Calculated properties

single B adatom on one-layer WSe<sub>2</sub> by rev-vdW-DF2 (remark: not checked against measurements; the adatom is metastable, as it's lower once it enters or rearranges the surface) → adsorption energy relative to the free atom (negative = bound) -2.127 eV
Ta/Cu(111) (single adatom, 3% biaxial compression) by PBEsol (remark: the same calculation in r2SCAN+rVV10 missed its lab check on metal adatoms) → adsorption energy relative to the free atom (negative = bound) -4.534 eV
single Ta adatom on the Nb(110) surface by r2SCAN+rVV10 (remark: this method missed its lab check on metal adatoms) → adsorption energy relative to the free atom (negative = bound) -6.357 eV
single Y adatom on the Rh(110) surface by r2SCAN+rVV10 (remark: this method missed its lab check on metal adatoms; the slab's magnetism may be an artefact) → adsorption energy relative to the free atom (negative = bound) -6.859 eV
isolated Co adatom on Al(111) with 25% Pd in the top layer by r2SCAN+rVV10 (remark: this method missed its lab check on metal adatoms; the adatom is metastable, as it's lower once it enters or rearranges the surface; functionals disagree on its spin; the added element's arrangement is assumed) → adsorption energy relative to the free atom (negative = bound) -3.006 eV
single Al adatom on the Ag(100) surface by r2SCAN+rVV10 (remark: this method missed its lab check on metal adatoms) → adsorption energy relative to the free atom (negative = bound) -3.263 eV
a single Sb adatom on Ti(0001) by r2SCAN+rVV10 (remark: not checked against measurements) → adsorption energy relative to the free atom (negative = bound) -4.539 eV
single Sb atom adsorbed on monolayer 1T-SnS<sub>2</sub> by HSE06+D3(BJ)//r2SCAN+rVV10 (remark: not checked against measurements; the program warned about an electronic state) → adsorption energy relative to the free atom (negative = bound) -0.844 eV
a single V adatom on Ru(0001), with a full layer of H in fcc hollows by RPBE (remark: the same calculation in r2SCAN+rVV10 missed its lab check on metal adatoms) → adsorption energy relative to the free atom (negative = bound) -3.684 eV
isolated Au atom on a MoS<sub>2</sub> monolayer under 3% in-plane biaxial tensile strain by PBEsol (remark: the same calculation in r2SCAN+rVV10 missed its lab check on metal adatoms) → adsorption energy relative to the free atom (negative = bound) -1.058 eV
a single In adatom on Si(100)-(2×1), with one H on each dimer atom by rev-vdW-DF2 (remark: the same calculation in r2SCAN+rVV10 missed its lab check on metal adatoms) → adsorption energy relative to the free atom (negative = bound) -1.104 eV
single O adatom on the Hf(0001) surface by r2SCAN+rVV10 (remark: not checked against measurements; the slab's magnetism may be an artefact) → adsorption energy relative to the free atom (negative = bound) -9.211 eV
single bismuth adatom on a bare AlN(10-10) surface by HSE06+D3(BJ)//r2SCAN+rVV10 (remark: the same calculation in r2SCAN+rVV10 missed its lab check on metal adatoms) → adsorption energy relative to the free atom (negative = bound) -2.312 eV
a single Mg adatom on Pt(111) by r2SCAN+rVV10 (remark: this method missed its lab check on metal adatoms; the program warned about an electronic state) → adsorption energy relative to the free atom (negative = bound) -3.507 eV
single Os adatom on one-layer MoTe<sub>2</sub> by r2SCAN+rVV10 (remark: this method missed its lab check on metal adatoms; the adatom is metastable, as it's lower once it enters or rearranges the surface) → adsorption energy relative to the free atom (negative = bound) -2.854 eV
single Nb adatom on the Ir(111) surface by PBEsol (remark: the same calculation in r2SCAN+rVV10 missed its lab check on metal adatoms) → adsorption energy relative to the free atom (negative = bound) -7.789 eV